Computed values

With r²SCAN + spin-orbit coupling, we obtain for free carriers (electrons) in triclinic LiSrAl3N4 (strontium lithium aluminum nitride) (space group P-1) a highest power factor normalised by the relaxation time at 300 K of 11 ×10¹⁰ W/(m K² s), a highest power factor normalised by the relaxation time at 600 K of 31 ×10¹⁰ W/(m K² s) and a highest power factor normalised by the relaxation time at 900 K of 45 ×10¹⁰ W/(m K² s).